Calculated properties

LAK ΔSCF on r²SCAN geometries gives an O atom (neighbours Ga at 1.86 Å (which has 4 O), In at 2.05 Å (5 O), In at 2.16 Å (5 O)) in amorphous indium gallium zinc oxide with an atomic ratio of In:Ga:Zn = 1:4:1 (pristine structure from quench run 7) (remark: not checked against measurements; a learned potential made the glass) a XPS chemical shift ΔE_b of the O 1s level relative to its mean in the defect-free film of 0.05 eV.